NbTe5 (niobium telluride) in Cmcm | HSE06 | calculated VBM–CBM gap 0.00 eV
half-Heusler ZrIrAs in F-43m | r2SCAN | bulk elastic modulus 170 GPa
LuRuGe (lutetium ruthenium germanide) in Pnma, (201) facet | r2SCAN | work function 3.73 eV
Pb2CdO2Cl2 in C2/m | r2SCAN+rVV10 | calculated density 6.97 g/cm³ | E_hull (compound itself excluded from the hull) -30 meV atom⁻¹ | cohesive energy Ec 3.67 eV per atom